Simulation summary

According to DD-RSH-CAM with spin-orbit coupling, RbMgBO$_{3}$ (P2$_{1}$3, No. 198) has a calculated bandgap of 8.9 eV.
According to revTPSS, Pt$_{3}$Si (C2/m, No. 12) has an atomic volume of 15 Å³ per atom.
At the rev-vdW-DF2 level, HfTa2Se6 (C2/m) shows a heat of formation of -1.0 eV per atom.
At the DFT (PBEsol) level, a (20$\bar{2}$1)-oriented NiAs-type scandium monotelluride surface shows a surface energy per unit area of 0.8 J/m².